reaction in water with HCl and Si(OH)3(OGe(OH)3) as reactants and Si(OH)4 and GeCl(OH)3 as products, undissociated molecules at 1 mol/L in pure water, no explicit solvent; ωB97M-V/C-PCM//B3LYP-D4 (remark: checked against only a few measurements); Gibbs energy of reaction at 25 °C -22.0 kJ/mol
hexagonal GeO2, boron-on-germanium substitution, charge +1, spin 1, about C1 symmetry, nucleus: O with 1 B at 1.44 Å and 1 Ge at 1.81 Å, 2.41 Å from the atom with the most spin; HSE06 (remark: a lower, rearranged state exists); isotropic ¹⁷O hyperfine coupling a -16.9 MHz; axial ¹⁷O hyperfine coupling b (A∥ = a + 2b) -27.3 MHz; net spin on the atom (in its Voronoi cell) 0.448 electrons; net s spin on the atom (in its PAW sphere) 0.008 electrons; net p spin on the atom (in its PAW sphere) 0.386 electrons